Calculated properties

[HSE06] tetragonal Ti8Ir3Cu5 [P4mm], cell parameters taken from Ti8Co3Cu5: DOS within ~0.4 eV of E_F = 0.543 states/eV per atom
[PBEsol] Mn2Fe3Co2 [Cm]: distance from iron to the closest atom in its first coordination shell = 2.393 angstrom, largest Fe–ligand distance in the first coordination shell = 2.418 angstrom
[r²SCAN] scheelite-type hafnium germanate, +2.4% biaxial strain in (110), no Poisson relaxation: strong optical absorption onset E_onset at 10 μm⁻¹ = 5.072 eV, spectral reflectance at 589 nm = 12.70 %, n(589 nm) = 2.107, absorption index k at 589 nm = 0.000, n(193 nm) = 2.628, absorption index k at 193 nm = 0.475
[HSE06] LaBiIn2O6 [Pmn21]: calculated bandgap energy = 4.08 eV
[PBEsol] orthorhombic IrNi3Ge2Si2 [Amm2]: mean atomic volume = 12.7 Å3/atom
[PBEsol] tetragonal YPt5As [P4/mmm] (remark: without LO-TO splitting): highest optical phonon frequency at Γ = 243 cm⁻¹
[LAK] tetragonal Hf4CoP [P4/mcc], cell parameters taken from Nb4CoP: DOS within ~0.4 eV of E_F = 0.760 states/eV per atom
[HSE06] tetragonal cupric sulfate [I-4], cell parameters taken from AgSO4 (remark: doubtful: the cells may be in different spin or electronic states, so their differences needn't come from the stated change): calculated bandgap energy = 3.67 eV
[GLLB-SC] orthorhombic strontium tin oxide [Imma] (remark: doubtful): direction-averaged hole mass m_h (harmonic mean) = 1.960 mₑ
[PBEsol] CsAu [Pm-3m]: mean clamped-ion dielectric constant = 6.123, mean long-wavelength refractive index = 2.474, linear birefringence (e-ray index minus o-ray index) = 0.000
[EAM (force field)] orthorhombic TaNiCu2 [Pmmn] (remark: without LO-TO splitting): highest optical phonon frequency at Γ = 275 cm⁻¹
[r²SCAN] Ti2Nb3Ru5 [P4/mmm], +1.5% shear strain between [001] and [110]: average nearest-neighbor distance = 2.666 angstrom, distance from ruthenium to the closest atom in its first coordination shell = 2.630 angstrom, largest Ru–ligand distance in the first coordination shell = 3.335 angstrom
[HSE06] trigonal AlSiSb [P3m1], ε_biax = -3% in the (11-20) plane: calculated E_g^dir = 0.383 eV
[rev-vdW-DF2] Nb2TiMoSe8 [Pmm2]: formation energy per atom = -0.83 eV per atom
[r²SCAN] Pd3C [R-3c]: ρ_calc = 10.41 g/cm^3, average nearest-neighbor distance = 2.064 angstrom, lattice constant a = 5.074 angstrom, c-axis lattice parameter = 14.21 angstrom, ⟨d⟩ from the Pd site to its 2 NNs = 2.064 angstrom
[HSE06+D3] orthorhombic Ga2O2ClBr [Pmm2]: calculated bandgap energy = 3.99 eV
[PBEsol] monoclinic silicon(IV) selenide [P21/c], cell parameters taken from SiS2 (remark: doubtful): direction-averaged hole mass m_h (harmonic mean) = 0.745 mₑ
[MGGAC] tetragonal Pt4NiCd [P4/mmm]: DOS within ~0.2 eV of E_F = 0.540 states/eV per atom, largest single-site spin moment (m_max) = 1.073 μ_B
[PBEsol] Co4Pd3Ru [Immm]: mean atomic volume = 12.5 Å3/atom
[r²SCAN] CaYB2O6 [R-3]: lattice constant a = 5.018 angstrom, c-axis lattice parameter = 16.95 angstrom, ρ_calc = 3.323 g/cm^3, average nearest-neighbor distance = 1.561 angstrom
[MACE-MPA-0 (machine-learned potential)] rhombohedral Zr7Rh6 [R-3m]: modulus of rigidity (Hill average) = 54.91 GPa, Hill Young's modulus E_H = 147.1 GPa, elastic tensor component C11 = 251.6 GPa, elastic tensor component C12 = 98.48 GPa, elastic tensor component C13 = 106.9 GPa, elastic tensor component C33 = 244.2 GPa
[HSE06] rhombohedral Ca2In3MnS8 [R-3m]: magnetization M = 0.29 Bohr magnetons per atom
[rev-vdW-DF2] H2Ca2O3 [P-3m1]: modulus of rigidity (Hill average) = 15.32 GPa, Hill Young's modulus E_H = 41.03 GPa, elastic tensor component C11 = 125.1 GPa, elastic tensor component C12 = 38.87 GPa, elastic tensor component C13 = 7.73 GPa
[mBEEF] tetragonal Fe4Pd3 [I4/mmm]: calculated bandgap energy = 0.00 eV